Computed values

r2SCAN predicts that Fe$_6$VSi$_6$ (Immm, no. 71) has a ΔH$_f$ of -0.2 eV/atom.
PBEsol predicts that Hg$_2$Ti$_9$C$_6$F$_4$ (P-31m, no. 162) has a ΔH$_f$ of -1.4 eV/atom.